First-principles data

- tetragonal K2SCl4Br2 (I4/m), (101)-oriented surface, 5.7 Å thick layer: MS1 (remark: doubtful: it includes the strain energy of another functional's geometry) surface energy γ 0.07 J m⁻²
- orthorhombic YPdAs (Pnma), (100)-oriented surface, 6.9 Å thick layer: PET-OMAD-S (machine-learned potential) surface energy γ 1.25 J m⁻²
- MnCo3B2 (Fmm2), (110) surface, 7.2 Å film: HSE03 (remark: doubtful: it includes the strain energy of another functional's geometry) surface energy γ 2.01 J m⁻²
- trigonal CsVMo2O8 (P-3m1), (10-10)-oriented surface, 14.7 Å thick layer: GGA-PBEsol surface energy γ 0.99 J m⁻²
- Zr6AlAs2 (P-62m), (10-10) surface, 6.3 Å film: PET-OMat-S (machine-learned potential) surface energy γ 1.38 J m⁻²
- cubic K2NaRhF6 (Fm-3m), (110)-oriented surface, 8.9 Å thick layer: PET-OMat-S+D3(BJ) (machine-learned potential) surface energy γ 0.63 J m⁻²
- W5Mo4 (I4/mmm), (100) surface, 14.1 Å film: PET-OMat-S (machine-learned potential) surface energy γ 3.66 J m⁻²
- tetragonal KLiS (P4/nmm), (100)-oriented surface, 17.1 Å thick layer: GGA-PBEsol surface energy γ 0.47 J m⁻²
- AgGa2AsSe2 (I-4m2), (100) surface, 4.0 Å film: r²SCAN surface energy γ 0.41 J m⁻²
- trigonal SrLaIr2Ga2 (P-3m1), (11-20)-oriented surface, 8.6 Å thick layer: vdW-DF-cx (remark: doubtful: it includes the strain energy of another functional's geometry) surface energy γ 1.30 J m⁻²
- cubic MnRuIrGe (F-43m), (110)-oriented surface, 6.3 Å thick layer: GGA-PBEsol surface energy γ 1.94 J m⁻²
- monoclinic VTaO4 (P2_1/c), (010)-oriented surface, 4.7 Å thick layer: GAM (remark: doubtful: it includes the strain energy of another functional's geometry) surface energy γ 0.83 J m⁻²
- Rh3Cu4 (I4/mmm), (110) surface, 3.8 Å film: GGA-PBEsol surface energy γ 2.34 J m⁻²
- tetragonal Ru2RhAl3 (P4/mmm), (110)-oriented surface, 8.4 Å thick layer: r2SCAN+D3(BJ) surface energy γ 2.82 J m⁻²
- V3W3Mo (P-1), (010) surface, 12.6 Å film: MACE-MPA-0 (machine-learned potential) surface energy γ 3.54 J m⁻²
- rhombohedral Sc4Pt2AgZn (R-3m), (11-20)-oriented surface, 9.3 Å thick layer: HSE (remark: doubtful: it includes the strain energy of another functional's geometry) surface energy γ 1.28 J m⁻²
- tetragonal Pb3Sn2SSe4 (I4/mmm), (100)-oriented surface, 6.4 Å thick layer: optB88-vdW (remark: doubtful: it includes the strain energy of another functional's geometry) surface energy γ 0.63 J m⁻²
- SrOsO3 (C2/m), (001) surface, 16.4 Å film: HSE (remark: doubtful: it includes the strain energy of another functional's geometry) surface energy γ 0.68 J m⁻²
- Hf2Zr3C2N3 (I4/mmm), (110) surface, 9.2 Å film: HSE (remark: doubtful: it includes the strain energy of another functional's geometry) surface energy γ 1.59 J m⁻²
- Sc3Ru2Ni (P4/mmm), (110) surface, 9.0 Å film: r²SCAN surface energy γ 2.00 J m⁻²
- tetragonal Sc2In3 (P4/m), (100)-oriented surface, 10.6 Å thick layer: LDA (remark: doubtful: it includes the strain energy of another functional's geometry) surface energy γ 1.28 J m⁻²
- monoclinic Ag2CdSiS3Se (Cm), (010)-oriented surface, 11.7 Å thick layer: WC (remark: doubtful: it includes the strain energy of another functional's geometry) surface energy γ 0.46 J m⁻²
- V2MoAu (P4/nmm), (100) surface, 9.2 Å film: HSE03 (remark: doubtful: it includes the strain energy of another functional's geometry) surface energy γ 2.39 J m⁻²
- NbGa (I41/amd), (001) surface, 14.8 Å film: HSE (remark: doubtful: it includes the strain energy of another functional's geometry) surface energy γ 2.37 J m⁻²